Simulation summary

We ran r2SCAN on wurtzite CdO (P63mc) and found that its magnetic moment is 0.00 Bohr magnetons per atom.
When ordered AcHg0.5Cd0.5InGa2 (P-4m2) is calculated with r2SCAN, the magnetic moment is 0.00 Bohr magnetons per atom.
When BaMgPBr (P3m1) is calculated with r2SCAN+rVV10, the magnetic moment is 0.00 Bohr magnetons per atom.
When Hg3AuSrCs (P3m1) is calculated with PBEsol, the magnetic moment is 0.00 Bohr magnetons per atom.
We ran r2SCAN on MoNbNaB6 (R3m) and found that its magnetic moment is 0.00 Bohr magnetons per atom.
We ran r2SCAN+rVV10 on ordered Mg0.5Zn0.5Te (I-42d) and found that its magnetic moment is 0.00 Bohr magnetons per atom.
We ran r2SCAN+rVV10 on Ga2Hg3S2Br4 (Pnnm) and found that its magnetic moment is 0.00 Bohr magnetons per atom.
We ran r2SCAN on CaSrSi (Pnma) and found that its magnetic moment is 0.00 Bohr magnetons per atom.
We ran r2SCAN on UFe2B2 (I4/mmm) and found that its magnetic moment is 0.27 Bohr magnetons per atom.
We ran r2SCAN on ScBaLiF6 (F-43m) and found that its magnetic moment is 0.00 Bohr magnetons per atom.
We ran r2SCAN on ScSiTe (P-3m1) and found that its magnetic moment is 0.00 Bohr magnetons per atom.
When Pb2RaCl6 (P321) is calculated with vdW-DF-cx, the magnetic moment is 0.00 Bohr magnetons per atom.
When PdLi2As (Fm-3m) is calculated with r2SCAN, the magnetic moment is 0.00 Bohr magnetons per atom.
We ran r2SCAN on SrSnBi2 (P4/mmm) and found that its magnetic moment is 0.00 Bohr magnetons per atom.
When LiGeBr3 (R-3) is calculated with PBE, the magnetic moment is 0.00 Bohr magnetons per atom.
When K2PtBr4 (P4/mmm) is calculated with rev-vdW-DF2, the magnetic moment is 0.00 Bohr magnetons per atom.